Calculated properties

amorphous GaZnO_x (Ga/Zn = 2/1), O atom (of a hydroxyl; neighbours Zn at 1.91 Å (which has 4 O), Zn at 1.95 Å (4 O), Zn at 2.07 Å (4 O); H at 1.017 Å; 1.02 Å from the defect) at interstitial H (charge +1; as a hydroxyl; nearest metals Zn at 2.2 Å, Zn at 2.4 Å, Zn at 2.5 Å, Ga at 2.7 Å and Zn at 2.9 Å) by r²SCAN (remark: such values missed their lab check; a learned potential made the glass) -> ¹⁷O quadrupolar coupling constant C_Q -3.34 MHz, EFG tensor asymmetry 0.45
a-SiO2 (4.1 OH/nm²), reaction O-H* + SnCl4 → O-SnCl3* + HCl, supercell area of 1.45 nm² by rev-vdW-DF2//r2SCAN+rVV10 (remark: not checked against measurements; one patch of a glass that a learned potential made; the slab has a lower form) -> reaction energy to the adsorbed products, relative to the separated reactants 0.04 eV, reaction energy between isolated reactants and isolated products 0.33 eV, energy of desorption of the volatile product 0.28 eV
reaction 3 IrCl(CO)3(g) + 13/2 SiH3N(CH3)2(g) → Ir3Si5(s) + 13/2 CH3NCH2(g) + 3/2 SiCl2(g) + 9 CO(g) + 13 H2(g) by optB88-vdW//rev-vdW-DF2 (remark: this method missed its lab check, putting depositions too far uphill) -> E_elec(products) − E_elec(reactants) 9.94 eV, Gibbs free energy change at 200 °C for gaseous reactants and products each at 1 bar -4.42 eV, Gibbs free energy change at 300 °C for gaseous reactants and products each at 1 bar -6.98 eV, Gibbs free energy change at 400 °C for gaseous reactants and products each at 1 bar -9.56 eV
non-crystalline InGaZnO4 formed by cooling at 270 kelvin per picosecond, O atom (bonded to 2 Ga and 1 Zn; 2.75 Å from the defect) at interstitial H (charge -1; as H on metal; nearest metals Zn at 1.6 Å, In at 1.8 Å, Ga at 2.5 Å, Zn at 3.0 Å and In at 3.2 Å) by r²SCAN (remark: such values missed their lab check; a learned potential made the glass; usually not the lowest form at this charge) -> ¹⁷O quadrupolar coupling constant C_Q 5.03 MHz, EFG tensor asymmetry 0.68